Simulation summary

formula  case  theory  remark  Arrhenius activation energy of the reaction from the adsorbed state (250 °C) [eV]  log10 of the rate constant of the reaction from the adsorbed state in s⁻¹ (250 °C)  log10 of the reverse rate constant in s⁻¹ (250 °C)  log10 of the reaction probability per collision (250 °C)
non-crystalline SiO<sub>2</sub> with 4.1 surface OH groups per square nanometer  reaction Mo(CO)6 → Mo(CO)5* + CO at a full inhibitor layer of trimethoxy(phenyl)silane (bound by SiPh(OMe)3 + H* → SiC8H11O2* + CH4O; 2.1 per nm²), less one molecule per cell,, 10 Pa gas pressure, 1.45 nm² cell  transition-state theory on rev-vdW-DF2//r²SCAN+rVV10  not checked against measurements; one patch of a glass that a learned potential made; the reference layer relaxed to a lower form; the slab has a lower form; with estimated vibrations  1.30  -0.3  8.0  -11.4